Relaxed structures from a DFT study of the P vacancy at the P core of the Lomer edge dislocation in InP (F-43m)

They can include metastable forms and reference structures, such as a clean host or a free molecule. Learned potentials proposed many of the starting structures, and made any amorphous part.

The defect in the dipole's cell (In280P279, charge -3), relaxed in r2SCAN:
559
Lattice="20.6708 -20.9767 -2.0937 20.6722 20.9767 2.0832 0 0 16.707" pbc="T T T"
In 20.726 -18.746 -0.004
P 22.891 -17.242 -0.004
P 18.8 -17.147 0.01
In 21.271 -12.757 -0.002
In 25.405 -12.786 -0.005
In 17.205 -12.663 -0.008
In 13.129 -12.496 -0.017
P 27.559 -11.328 -0.007
P 19.278 -11.202 -0.004
P 23.355 -11.246 -0.004
P 11.028 -11.118 -0.008
P 15.222 -11.117 -0.005
In 8.948 -6.927 -0.003
In 13.086 -6.927 -0.004
In 17.177 -6.843 -0.004
In 21.192 -6.741 -0.006
In 25.356 -6.722 -0.006
In 29.591 -6.602 -0.008
In 33.776 -6.591 -0.009
P 11.017 -5.539 -0.003
P 6.931 -5.441 -0.003
P 15.102 -5.438 -0.003
P 19.111 -5.232 -0.005
P 23.222 -5.225 -0.006
P 27.399 -5.164 -0.007
P 35.941 -5.125 -0.01
P 31.676 -5.009 -0.009
In 9.646 -1.231 -0.002
In 12.383 -1.228 -0.002
In 1.595 -0.76 0
In 5.734 -0.849 -0.001
In 16.294 -0.845 -0.004
In 20.43 -0.764 -0.005
In 24.598 -0.738 -0.006
In 38.742 -0.703 -0.01
In 28.879 -0.55 -0.008
P 33.958 -1.905 1.901
In 29.973 2.619 1.929
In 35.996 -3.521 2.03
In 33.62 2.324 1.962
P 31.881 4.208 2.017
P 20.225 -20.2 2.076
In 23.135 -15.771 2.085
In 19.025 -15.713 2.1
P 25.292 -14.296 2.083
P 21.135 -14.224 2.092
P 17.127 -14.07 2.095
In 19.289 -9.759 2.083
In 27.555 -9.772 2.081
In 31.693 -9.774 2.079
In 11.02 -9.716 2.077
In 15.207 -9.715 2.08
In 23.364 -9.747 2.085
P 8.924 -8.335 2.083
P 13.115 -8.333 2.083
P 17.258 -8.263 2.085
P 21.305 -8.218 2.084
P 25.447 -8.245 2.083
P 29.619 -8.181 2.076
In 11.015 -4.132 2.087
In 7.056 -4.025 2.088
In 14.971 -4.022 2.087
In 18.883 -3.769 2.085
In 23.001 -3.739 2.086
In 27.262 -3.643 2.083
In 31.733 -3.394 2.061
P 9.064 -2.582 2.087
P 12.964 -2.579 2.087
P 5.251 -2.284 2.086
P 16.774 -2.279 2.084
P 20.859 -2.221 2.081
P 25.017 -2.208 2.079
P 38.319 -2.187 2.065
P 29.318 -2.099 2.061
In 8.51 2.015 2.087
In 13.532 2.019 2.086
In 4.228 2.191 2.089
In 17.822 2.193 2.086
In 22.007 2.227 2.086
In 26.114 2.267 2.074
In 37.34 2.352 2.075
P 11.023 3.223 2.087
P 6.476 3.625 2.087
P 15.575 3.624 2.085
P 19.842 3.73 2.085
P 23.981 3.777 2.085
P 27.884 4.024 2.075
P 35.533 4.062 2.102
In 8.95 8.033 2.087
In 13.099 8.034 2.085
In 17.314 8.193 2.084
In 21.453 8.212 2.083
In 25.524 8.31 2.077
In 29.618 8.456 2.058
P 11.023 9.63 2.086
P 15.158 9.651 2.085
P 19.367 9.729 2.084
P 23.447 9.766 2.081
P 27.52 9.835 2.074
In 25.529 14.13 2.081
In 21.502 14.244 2.082
In 17.322 14.293 2.084
P 23.593 15.739 2.082
P 19.471 15.763 2.083
In 31.753 5.655 4.043
P 35.946 -5.112 4.121
P 31.684 -5.023 4.139
In 34.337 -0.676 4.123
In 38.653 -0.705 4.147
P 36.656 0.855 4.135
In 27.727 5.469 4.141
In 35.704 5.494 4.143
P 29.665 7.046 4.131
In 20.684 -18.757 4.166
P 22.855 -17.251 4.17
P 18.714 -17.203 4.168
In 21.266 -12.759 4.181
In 25.4 -12.788 4.172
In 17.204 -12.645 4.177
In 13.116 -12.488 4.155
P 27.556 -11.331 4.168
P 19.28 -11.194 4.177
P 23.35 -11.248 4.175
P 11.019 -11.112 4.168
P 15.212 -11.114 4.17
In 8.948 -6.934 4.174
In 13.083 -6.932 4.174
In 17.175 -6.844 4.175
In 21.192 -6.74 4.172
In 25.357 -6.724 4.172
In 29.592 -6.616 4.163
In 33.792 -6.601 4.159
P 11.015 -5.542 4.175
P 6.932 -5.445 4.176
P 15.099 -5.441 4.175
P 19.109 -5.233 4.173
P 23.224 -5.226 4.174
P 27.404 -5.169 4.169
In 9.644 -1.227 4.174
In 12.383 -1.225 4.175
In 1.552 -0.762 4.171
In 5.716 -0.848 4.174
In 16.309 -0.844 4.172
In 20.467 -0.763 4.169
In 24.683 -0.728 4.162
In 28.976 -0.651 4.162
P 7.932 0.62 4.174
P 14.097 0.622 4.173
P 3.753 0.741 4.174
P 18.277 0.742 4.172
P 22.469 0.773 4.171
P 26.684 0.83 4.166
P 30.55 1.373 4.169
In 11.023 4.821 4.175
In 6.661 5.118 4.177
In 15.386 5.119 4.174
In 19.589 5.206 4.173
In 23.718 5.239 4.17
P 8.925 6.462 4.175
P 13.122 6.462 4.174
P 17.43 6.68 4.173
P 21.605 6.736 4.172
P 25.624 6.877 4.165
P 33.786 7.099 4.157
In 15.155 11.213 4.17
In 19.339 11.239 4.17
In 23.422 11.217 4.168
In 27.513 11.248 4.159
P 17.254 12.748 4.165
P 25.46 12.701 4.167
P 13.087 12.802 4.168
P 21.405 12.758 4.17
In 23.809 17.204 4.173
In 19.666 17.258 4.171
P 21.833 18.754 4.167
P 32.763 1.347 4.257
In 36.107 -3.653 6.247
P 38.328 -2.193 6.245
In 37.251 2.242 6.229
In 29.916 2.747 6.243
P 31.682 4.476 6.247
In 25.521 8.314 6.249
In 29.617 8.456 6.214
P 27.519 9.836 6.242
In 17.323 14.291 6.242
P 20.221 -20.205 6.259
In 23.117 -15.777 6.259
In 18.988 -15.748 6.26
P 25.279 -14.301 6.258
P 21.104 -14.245 6.259
P 17.11 -14.078 6.262
In 27.554 -9.778 6.256
In 31.695 -9.78 6.254
In 11.014 -9.722 6.263
In 15.198 -9.719 6.262
In 19.29 -9.749 6.262
In 23.365 -9.746 6.26
P 8.922 -8.338 6.264
P 13.108 -8.336 6.263
P 17.251 -8.265 6.262
P 21.307 -8.214 6.262
P 25.45 -8.246 6.259
P 29.621 -8.188 6.25
In 11.017 -4.133 6.263
In 7.058 -4.024 6.263
In 14.973 -4.02 6.262
In 18.891 -3.766 6.26
In 23.016 -3.733 6.259
In 27.269 -3.655 6.257
In 31.699 -3.509 6.251
P 9.066 -2.581 6.263
P 12.965 -2.578 6.263
P 5.252 -2.284 6.263
P 16.779 -2.279 6.261
P 20.871 -2.22 6.259
P 25.041 -2.203 6.256
P 29.363 -2.121 6.261
P 34.015 -2.121 6.257
In 8.497 2.014 6.263
In 13.534 2.017 6.262
In 4.202 2.187 6.263
In 17.827 2.19 6.261
In 22.01 2.22 6.259
In 26.107 2.248 6.252
In 33.454 2.755 6.265
P 11.019 3.22 6.262
P 6.457 3.62 6.263
P 15.578 3.622 6.261
P 19.847 3.727 6.261
P 23.982 3.772 6.26
P 27.807 4.07 6.258
P 35.564 4.079 6.253
In 8.947 8.031 6.263
In 13.099 8.034 6.261
In 17.314 8.193 6.26
In 21.452 8.213 6.259
P 11.022 9.628 6.26
P 15.158 9.651 6.258
P 19.366 9.729 6.257
P 23.444 9.769 6.256
In 25.534 14.119 6.261
In 21.506 14.24 6.259
P 23.599 15.732 6.261
P 19.475 15.76 6.258
P 22.855 -17.251 8.348
In 21.265 -12.761 8.339
In 25.401 -12.789 8.344
In 17.202 -12.647 8.348
P 23.35 -11.25 8.343
P 27.557 -11.332 8.344
P 19.279 -11.197 8.345
In 17.177 -6.842 8.349
In 21.196 -6.736 8.35
In 25.358 -6.725 8.347
In 29.585 -6.639 8.345
In 33.802 -6.636 8.344
P 19.112 -5.231 8.348
P 23.23 -5.221 8.348
P 27.41 -5.171 8.346
P 35.971 -5.168 8.344
P 31.689 -5.06 8.345
In 16.313 -0.844 8.349
In 20.474 -0.763 8.349
In 24.693 -0.732 8.348
In 38.672 -0.729 8.343
In 28.984 -0.647 8.347
In 34.398 -0.645 8.344
P 14.1 0.622 8.35
P 18.282 0.742 8.349
P 22.478 0.772 8.348
P 26.698 0.831 8.348
P 36.672 0.839 8.344
P 30.576 1.381 8.346
P 32.805 1.379 8.348
In 15.386 5.119 8.349
In 19.586 5.204 8.348
In 23.711 5.236 8.348
In 27.699 5.496 8.347
In 35.685 5.492 8.346
In 31.69 5.81 8.346
P 13.121 6.461 8.35
P 17.429 6.681 8.349
P 21.599 6.737 8.349
P 25.598 6.894 8.347
P 29.588 7.129 8.347
P 33.794 7.128 8.346
In 15.162 11.208 8.345
In 19.342 11.239 8.343
In 23.426 11.214 8.347
In 27.525 11.224 8.347
P 17.258 12.749 8.334
P 25.473 12.687 8.347
P 13.093 12.796 8.339
P 21.409 12.757 8.348
In 23.812 17.204 8.347
In 19.681 17.253 8.345
P 21.835 18.754 8.346
In 20.683 -18.757 8.352
P 18.714 -17.203 8.351
In 13.116 -12.489 8.37
P 11.019 -11.113 8.358
P 15.212 -11.115 8.354
In 8.949 -6.933 8.353
In 13.085 -6.931 8.351
P 11.016 -5.542 8.351
P 6.933 -5.444 8.351
P 15.1 -5.439 8.35
In 9.645 -1.226 8.35
In 12.384 -1.224 8.351
In 1.553 -0.763 8.352
In 5.714 -0.847 8.351
P 7.931 0.619 8.351
P 3.749 0.74 8.352
In 11.02 4.82 8.35
In 6.652 5.115 8.351
P 8.919 6.459 8.35
P 20.225 -20.2 10.442
In 23.135 -15.772 10.432
In 19.025 -15.714 10.42
P 25.292 -14.296 10.433
P 21.134 -14.225 10.427
P 17.125 -14.072 10.429
In 19.289 -9.759 10.438
In 23.364 -9.75 10.432
In 27.554 -9.779 10.435
In 31.695 -9.781 10.435
In 11.021 -9.716 10.448
In 15.208 -9.715 10.443
P 8.925 -8.335 10.443
P 13.115 -8.333 10.441
P 17.259 -8.263 10.437
P 21.305 -8.219 10.434
P 25.448 -8.249 10.433
P 29.62 -8.189 10.44
In 11.017 -4.132 10.439
In 7.058 -4.023 10.439
In 14.973 -4.02 10.438
In 18.891 -3.766 10.437
In 23.016 -3.733 10.437
In 27.269 -3.656 10.436
In 36.107 -3.654 10.44
In 31.699 -3.51 10.439
P 9.066 -2.581 10.438
P 12.966 -2.577 10.439
P 5.251 -2.283 10.44
P 16.78 -2.279 10.438
P 20.871 -2.22 10.438
P 25.041 -2.203 10.439
P 38.328 -2.193 10.441
P 29.363 -2.121 10.432
P 34.014 -2.122 10.431
In 8.497 2.014 10.44
In 13.534 2.018 10.438
In 4.202 2.187 10.442
In 17.827 2.19 10.437
In 22.01 2.22 10.437
In 26.107 2.248 10.443
In 29.916 2.747 10.45
In 33.455 2.755 10.43
P 11.019 3.22 10.438
P 6.457 3.621 10.44
P 15.578 3.622 10.438
P 19.847 3.727 10.437
P 23.982 3.772 10.436
P 27.807 4.071 10.435
P 35.564 4.079 10.439
P 31.682 4.475 10.446
In 8.948 8.031 10.438
In 13.1 8.034 10.437
In 17.314 8.194 10.437
In 21.448 8.216 10.436
In 25.52 8.314 10.445
P 11.024 9.628 10.438
P 15.159 9.653 10.437
P 19.363 9.735 10.437
P 23.444 9.769 10.439
In 25.536 14.119 10.433
In 21.51 14.241 10.436
In 17.351 14.255 10.437
P 23.601 15.733 10.435
P 19.478 15.76 10.437
In 37.251 2.242 10.458
In 29.616 8.456 10.479
P 27.518 9.835 10.452
P 32.764 1.346 12.439
In 20.726 -18.746 12.523
P 22.891 -17.242 12.522
P 18.8 -17.148 12.511
In 21.271 -12.758 12.521
In 25.405 -12.787 12.522
In 17.205 -12.663 12.531
In 13.129 -12.496 12.542
P 27.56 -11.33 12.524
P 19.279 -11.203 12.526
P 23.355 -11.247 12.522
P 11.028 -11.118 12.533
P 15.222 -11.118 12.528
In 8.949 -6.928 12.529
In 13.087 -6.928 12.528
In 17.178 -6.843 12.526
In 21.193 -6.742 12.523
In 25.357 -6.727 12.521
In 29.591 -6.618 12.528
In 33.791 -6.602 12.53
P 11.018 -5.539 12.528
P 6.931 -5.441 12.527
P 15.103 -5.438 12.526
P 19.112 -5.232 12.524
P 23.225 -5.227 12.521
P 27.403 -5.171 12.523
In 9.644 -1.227 12.527
In 12.383 -1.224 12.527
In 1.552 -0.762 12.534
In 5.715 -0.847 12.529
In 16.31 -0.844 12.526
In 20.467 -0.763 12.528
In 24.682 -0.728 12.533
In 28.975 -0.651 12.532
In 38.653 -0.705 12.54
P 7.932 0.62 12.529
P 14.098 0.622 12.526
P 3.752 0.741 12.531
P 18.277 0.743 12.525
P 22.468 0.773 12.525
P 26.684 0.83 12.529
P 30.55 1.373 12.523
In 11.023 4.822 12.525
In 6.662 5.118 12.526
In 15.387 5.12 12.525
In 19.588 5.207 12.524
In 23.717 5.24 12.525
P 8.926 6.462 12.526
P 13.123 6.463 12.526
P 17.43 6.682 12.525
P 21.603 6.738 12.523
P 25.624 6.877 12.53
P 33.786 7.098 12.535
In 15.162 11.207 12.53
In 19.341 11.238 12.531
In 23.422 11.217 12.527
In 27.514 11.248 12.535
P 17.257 12.749 12.54
P 25.461 12.701 12.527
P 13.092 12.795 12.537
P 21.406 12.759 12.526
In 23.812 17.205 12.523
In 19.681 17.253 12.528
P 21.834 18.754 12.525
P 35.946 -5.113 12.566
P 31.683 -5.024 12.551
In 34.336 -0.678 12.567
P 36.655 0.854 12.553
In 27.727 5.468 12.553
In 35.703 5.491 12.551
In 31.753 5.655 12.649
P 29.665 7.046 12.562
P 20.289 -20.189 14.613
In 23.142 -15.769 14.613
In 19.031 -15.709 14.613
P 25.298 -14.294 14.612
P 21.142 -14.221 14.613
P 17.111 -14.092 14.615
In 19.291 -9.76 14.614
In 27.556 -9.773 14.612
In 31.693 -9.774 14.611
In 11.023 -9.713 14.616
In 15.21 -9.716 14.615
In 23.366 -9.748 14.612
P 8.925 -8.334 14.617
P 13.119 -8.332 14.616
P 17.261 -8.263 14.614
P 21.306 -8.219 14.613
P 25.448 -8.245 14.612
P 29.62 -8.181 14.616
In 11.016 -4.13 14.616
In 7.056 -4.022 14.615
In 14.972 -4.021 14.615
In 18.884 -3.769 14.613
In 23.002 -3.74 14.609
In 27.261 -3.644 14.61
In 31.734 -3.395 14.628
P 9.064 -2.58 14.615
P 12.965 -2.577 14.615
P 5.251 -2.283 14.618
P 16.775 -2.278 14.615
P 20.86 -2.22 14.616
P 25.017 -2.209 14.616
P 38.318 -2.187 14.622
P 29.318 -2.1 14.632
In 8.51 2.015 14.615
In 13.532 2.019 14.614
In 4.228 2.191 14.616
In 17.822 2.193 14.612
In 22.006 2.228 14.61
In 26.113 2.267 14.621
In 37.339 2.351 14.613
P 11.023 3.223 14.615
P 6.476 3.625 14.616
P 15.575 3.624 14.614
P 19.842 3.73 14.612
P 23.98 3.778 14.61
P 27.883 4.023 14.619
P 35.529 4.058 14.592
In 8.95 8.032 14.616
In 13.1 8.034 14.616
In 17.315 8.192 14.615
In 21.453 8.212 14.614
In 25.524 8.311 14.617
In 29.618 8.456 14.636
P 11.024 9.628 14.618
P 15.16 9.65 14.618
P 19.367 9.728 14.617
P 23.447 9.767 14.614
P 27.521 9.835 14.62
In 25.529 14.129 14.613
In 21.504 14.242 14.614
In 17.322 14.29 14.632
P 23.594 15.738 14.612
P 19.473 15.761 14.616
In 35.995 -3.521 14.657
In 33.614 2.32 14.738
P 31.879 4.208 14.675
P 33.958 -1.906 14.788
In 29.972 2.618 14.764
In 34.256 0.318 16.705
P 7.944 0.623 16.705
P 14.089 0.624 16.704
P 3.782 0.745 16.706
P 18.254 0.746 16.702
P 22.416 0.778 16.701
P 26.562 0.819 16.701
P 36.883 0.957 16.698
P 30.668 1.159 16.7
In 11.025 4.822 16.704
In 6.666 5.119 16.705
In 15.387 5.119 16.703
In 19.589 5.206 16.702
In 23.72 5.239 16.702
In 35.699 5.439 16.699
In 27.725 5.455 16.7
In 31.76 5.644 16.7
P 8.929 6.463 16.705
P 13.123 6.462 16.704
P 17.431 6.68 16.703
P 21.605 6.736 16.702
P 25.628 6.874 16.701
P 29.669 7.031 16.7
P 33.8 7.085 16.699
In 15.155 11.213 16.706
In 19.34 11.239 16.704
In 23.422 11.217 16.701
In 27.514 11.25 16.7
P 17.255 12.748 16.71
P 25.46 12.702 16.7
P 13.087 12.802 16.708
P 21.405 12.758 16.702
In 23.808 17.208 16.7
In 19.666 17.259 16.702
P 21.831 18.756 16.705
